Simulation summary

tetragonal NaEuZn2 (space group P4/mmm); SevenNet-l3i5 (machine-learned potential) (remark: not the ground state); frequency of the lowest Γ-point optical mode (negative values denote imaginary frequencies) 67.39 cm^-1
tetragonal Ba2PbSnO6 (space group P4/mmm); SevenNet-l3i5 (machine-learned potential); frequency of the lowest Γ-point optical mode (negative values denote imaginary frequencies) -66.21 cm^-1
Cd2AuAg (space group Fm-3m); r2SCAN; frequency of the lowest Γ-point optical mode (negative values denote imaginary frequencies) 79.43 cm^-1
cubic IrCuAl (space group F-43m); PET-OMat-S (machine-learned potential); frequency of the lowest Γ-point optical mode (negative values denote imaginary frequencies) 177.1 cm^-1